{"compound": "Ag2Se3Sn(010) surface", "space_group": "Cmc21", "system": "t_film = 11.0 Å", "method": "HSE06", "electron affinity χ [eV]": 4.57}
{"compound": "As4Fe(110) surface", "space_group": "C2/m", "system": "t_film = 10.5 Å", "method": "HSE12s", "electron affinity χ [eV]": 4.76}
{"compound": "HfZr2TiS8", "space_group": "P2", "system": "sheet, 1 layer", "method": "r2SCAN+D3(BJ)", "electron affinity χ [eV]": 5.50}
{"compound": "Ge2SeTe", "system": "sheet", "method": "PBEsol", "remark": "doubtful", "electron affinity χ [eV]": 3.55}
{"compound": "CrLa2O6Zn(11-20) surface", "space_group": "R-3", "system": "t_film = 11.1 Å", "method": "r2SCAN", "electron affinity χ [eV]": 4.72}
{"compound": "AsNaS2(100) surface", "space_group": "C2/c", "system": "t_film = 13.2 Å", "method": "r2SCAN+rVV10", "electron affinity χ [eV]": 3.46}
{"compound": "Ca2MgSe3(100) surface", "space_group": "Immm", "system": "t_film = 4.0 Å", "method": "PBEsol+D3(BJ)", "electron affinity χ [eV]": 2.63}
{"compound": "GeO4Sn(001) surface", "space_group": "Pmmm", "system": "t_film = 9.8 Å", "method": "PBEsol+D3(BJ)", "electron affinity χ [eV]": 5.68}
{"compound": "F6SrTi(11-20) surface", "space_group": "R-3m", "system": "t_film = 14.3 Å", "method": "LDA", "electron affinity χ [eV]": 4.90}
{"compound": "In2AlAs3", "space_group": "Imm2", "system": "(010) surface, 6.3 Å film", "method": "PBEsol", "electron affinity χ [eV]": 4.61}
{"compound": "GeSi2Sn3(010) surface", "space_group": "Cm", "system": "hydrogen-terminated film, 6.4 Å thick", "method": "PBEsol", "electron affinity χ [eV]": 3.42}
{"compound": "Ruddlesden-Popper O4Sr2Ti(001) surface", "space_group": "I4/mmm", "system": "t_film = 12.5 Å", "method": "HSEsol", "electron affinity χ [eV]": 1.62}
{"compound": "CdNaPS4(100) surface", "space_group": "I-4", "system": "t_film = 12.8 Å", "method": "r2SCAN", "electron affinity χ [eV]": 3.33}
{"compound": "N2OTaY(110) surface", "space_group": "Pmc21", "system": "t_film = 9.4 Å", "method": "TASK", "electron affinity χ [eV]": 2.34}
{"compound": "YHBrI", "space_group": "P-3m1", "system": "sheet, 3 layers", "method": "LDA", "remark": "doubtful", "electron affinity χ [eV]": 2.98}
{"compound": "Sr3SiO", "space_group": "Pnma", "system": "(100) surface, 10.6 Å film", "method": "HSE06", "electron affinity χ [eV]": 1.53}